Computed values

Nb5Cu4Si4 (I4/m) | r2SCAN | width of the hyperbolic range of photon energy: 0.00 eV | chroma C*: 2 | lightness L*: 76 | redness a*: 1 | yellowness b*: 2 | least plasma energy over polarisations: 2.38 eV
Sn4SbTe3 (R-3m) | r2SCAN, for the best-conducting or the mean polarisation (remark: above a zero of ε1 at 0.71 eV that is too damped to count) | energy of the lowest plasmon for the best-conducting or the mean polarisation: 14.73 eV
GaZn2AgSe4 (Cm) | r2SCAN+rVV10 | shear modulus: 21 GPa | Young's modulus: 57 GPa
SnZr2Tm (Cmcm) | r2SCAN | volume: 25.1 Å³/atom
Sr3P2 (I-42d) | derived from AMSET without the carriers' screening of phonons (r2SCAN's bands fitted to HSE06's, with spin-orbit coupling), and from the phonons' Boltzmann equation (r2SCAN+rVV10) | peak figure of merit with holes at 600 K for the lattice scaled from 300 K: 0.232
CdCu2GeTe4 (I-42m), temperature: 300 | r2SCAN | lattice thermal conductivity along c at 300 K by the Boltzmann equation in r2SCAN: 4.60 W/(m K)
TlSc2P(10-14) (R-3m) | r2SCAN | surface energy: 0.83 J/m2
Ta4GeC2 (Cmcm) | r2SCAN, for the best-conducting or the mean polarisation (remark: above a zero of ε1 at 0.35 eV that is too damped to count) | energy of the lowest plasmon for the best-conducting or the mean polarisation: 22.02 eV
Ti3Mo2Si3 (Amm2) | r2SCAN, for the best-conducting or the mean polarisation (remark: above a zero of ε1 at 0.60 eV that is too damped to count) | energy of the lowest plasmon for the best-conducting or the mean polarisation: 20.32 eV
In4PdCa (Cmcm) | r2SCAN | product of λ and the phonons' mean square energy: 49.3 meV² | logarithmic mean energy of the phonons that couple in r2SCAN, with any correction for spin-orbit coupling: 9.2 meV
LaLuO3 (Pnma) | Boltzmann equation in r2SCAN | share of the lattice thermal conductivity that is tunnelling between modes at 300 K by the Boltzmann equation in r2SCAN: 16.71 % | ratio of the best direction's lattice thermal conductivity to the worst's at 300 K by the Boltzmann equation in r2SCAN: 1.06 | lattice thermal conductivity in r2SCAN at 300 K in the worst direction: 2.65 W/(m K) | mean width of the phonons, as a share of their frequency, at 300 K by the Boltzmann equation in r2SCAN: 4.12 % | mean lattice thermal conductivity at 300 K by the Boltzmann equation in r2SCAN: 2.76 W/(m K)
V3KO7 (Pmmn) | r2SCAN | density: 3.16 g/cm³ | energy above competing phases: 32 meV/atom
Li3VCl6 (C2) | r2SCAN | volume: 20.0 Å³/atom
Zn2GeSiN4 (Pmn2_1), temperature: 300 | Boltzmann equation in PBEsol | mean lattice thermal conductivity at 300 K by the Boltzmann equation in PBEsol: 57.13 W/(m K) | lattice thermal conductivity in its worst direction at 300 K by the Boltzmann equation in PBEsol: 49.64 W/(m K) | ratio of the best direction's lattice thermal conductivity to the worst's at 300 K by the Boltzmann equation in PBEsol: 1.26 | mean width of the phonons, as a share of their frequency, at 300 K by the Boltzmann equation in PBEsol: 0.59 % | share of the lattice thermal conductivity that is tunnelling between modes at 300 K by the Boltzmann equation in PBEsol: 0.31 %
Bi8Ga7In (F-43m) | r2SCAN+rVV10 | calculated band gap: 0.00 eV
ScGe2 (Cmcm) | r2SCAN | spin polarisation of the current, negative for the minority spin: 0.00 % | lowest plasma frequency of any direction: 4.20 eV | highest plasma frequency of any direction: 6.62 eV | resistivity times mean free path: 13.1 10⁻¹⁶ Ω m² | resistivity times mean free path, along the best axis: 9.6 10⁻¹⁶ Ω m² | resistivity times mean free path, along the worst axis: 20.1 10⁻¹⁶ Ω m²